Simulation summary

| crystal | symmetry | case | method | remark | result |
|---|---|---|---|---|---|
| ordered GaSe₀.₂₅S₀.₇₅ | P3m1 | -1.2% uniaxial strain along [1-100] | PBE+D3(BJ) | - | strain energy per atom 1.106 meV atom⁻¹; uniaxial stress (tension positive) -1.175 GPa |
| Mo3WS8 | Pmm2 | - | CHGNet 0.3.0+D3(BJ) (machine-learned potential) | - | volume per atom 17.5 Å^3/atom |
| ordered Mg₀.₅Cd₀.₅S₀.₂₅Se₀.₂₅Te₀.₅ | Pmm2 | +0.5% biaxial strain in the (001) plane | PBE | - | average electron effective mass 0.14 m₀ |
| ordered W₀.₅Mo₀.₅ | Ama2 | +2.4% uniaxial strain along [010] | TPSS | - | DOS within ~0.2 eV of E_F 0.438 states/eV per atom |
| NiAl₂ | Immm | -1.6% biaxial strain in the (001) plane | PBEsol | - | DOS within ~0.2 eV of E_F 0.283 states/eV per atom; mean magnitude of the group velocity on the Fermi surface 7.466 10⁵ m/s; strain energy per atom 2.692 meV atom⁻¹; mean biaxial stress (tension positive) -1.919 GPa |
| GeOSe | P213 | - | PBE | doubtful | DOS within ~0.4 eV of E_F 0.147 states/eV per atom |
| ordered WSi₁.₅Ge₀.₅ | Amm2 | +1.6% biaxial strain in the (001) plane | PBEsol | - | DOS within ~0.2 eV of E_F 0.113 states/eV per atom; strain energy per atom 10.64 meV atom⁻¹; mean biaxial stress (tension positive) 7.580 GPa |
| Mg₃BiPAs₂ | P6̄m2 | at 1.5 GPa | PBEsol | - | volume per atom 28.2 Å^3/atom |
| cubic perovskite ScLaO₃ | - | - | PBEsol | - | bulk modulus 171 GPa |
| ordered K₀.₅Na₀.₅TaO₃ | P4/mmm | +2.4% biaxial strain in the (110) plane | PBE | - | unit-cell parameter a 4.021 Å; lattice constant c 8.198 Å; density 6.519 g cm⁻³; average distance from each atom to its closest neighbor 2.174 Å; min. O–1NN distance 2.011 Å; maximum first-shell O–neighbour separation r_max 2.072 Å |
| ordered Cd₀.₈Hg₀.₂Se | R3m | - | PW91 | - | heat of formation -0.57 eV/atom |
| ordered InSe₀.₅S₀.₅ | R3m | +1.12% shear strain between [1-100] and [0001] | LDA | without LO-TO splitting | highest optical phonon frequency at Γ 271 cm⁻¹ |